Formula	Case	Theory	Remark	Quadrupole interaction constant eQV_zz/h for zirconium-91 [MHz]
monoclinic ZrO2	Pd_Zr center, charge +1, spin 1/2, about C1 symmetry, nucleus: Zr with 7 O at 2.05 to 2.36 Å, 2.36 Å from the atom with the most spin	DD-PBE0 on HSE06 geometries	not checked against measurements; a lower, rearranged state exists	-42.7